* hcp thallium: DFT (r2SCAN) absorption of a small sphere in water (400 to 700 nm) 8.4 μm²/μm³, absorption of a small sphere in water (700 to 1350 nm) 2.9 μm²/μm³
* HoNi4Au (F-43m): DFT (r2SCAN) absorption of a small sphere in water (400 to 700 nm) 20 μm²/μm³, absorption of a small sphere in water (700 to 1350 nm) 3.6 μm²/μm³
* tetragonal AgNbHf (P4/nmm): DFT (r2SCAN) absorption of a small sphere in water (400 to 700 nm) 12 μm²/μm³, absorption of a small sphere in water (700 to 1350 nm) 5.5 μm²/μm³
* hexagonal AuTi4SiC2 (P-6m2): DFT (r2SCAN) absorption of a small sphere in water (400 to 700 nm) 15 μm²/μm³, absorption of a small sphere in water (700 to 1350 nm) 5.1 μm²/μm³
* orthorhombic SnRu4Hf3 (Pmmm): DFT (r2SCAN) absorption of a small sphere in water (400 to 700 nm) 8.8 μm²/μm³, absorption of a small sphere in water (700 to 1350 nm) 3.5 μm²/μm³
* orthorhombic NiCoCa (Imma): DFT (r2SCAN) absorption of a small sphere in water (400 to 700 nm) 21 μm²/μm³, absorption of a small sphere in water (700 to 1350 nm) 4.6 μm²/μm³
* orthorhombic Zn5La6Sb (Cmmm): DFT (r2SCAN) absorption of a small sphere in water (400 to 700 nm) 20 μm²/μm³, absorption of a small sphere in water (700 to 1350 nm) 4.2 μm²/μm³
* CaMg4Sn3 (P4/mmm): DFT (r2SCAN) absorption of a small sphere in water (400 to 700 nm) 7.3 μm²/μm³, absorption of a small sphere in water (700 to 1350 nm) 1.5 μm²/μm³
* monoclinic La6As3P2S (C2/m): r2SCAN+rVV10 absorption of a small sphere in water (400 to 700 nm) 10 μm²/μm³, absorption of a small sphere in water (700 to 1350 nm) 2.9 μm²/μm³
* tetragonal RuScSb2 (P4/nmm): DFT (r2SCAN) absorption of a small sphere in water (400 to 700 nm) 16 μm²/μm³, absorption of a small sphere in water (700 to 1350 nm) 5.8 μm²/μm³
* tetragonal In2Cd2PdNiLi2 (P-4m2): DFT (r2SCAN) absorption of a small sphere in water (400 to 700 nm) 20 μm²/μm³, absorption of a small sphere in water (700 to 1350 nm) 5.5 μm²/μm³
* hexagonal AlZnY (P-6m2): DFT (r2SCAN) absorption of a small sphere in water (400 to 700 nm) 18 μm²/μm³, absorption of a small sphere in water (700 to 1350 nm) 6.3 μm²/μm³